Computed values

r2SCAN meta-GGA predicts that cadmium hexafluorozirconate (Fm-3m) has an energy separation between the two highest valence bands of 0.00 eV.

r2SCAN+rVV10 predicts that KCdBr2F (P21/m) has an energy separation between the two highest valence bands of 0.12 eV.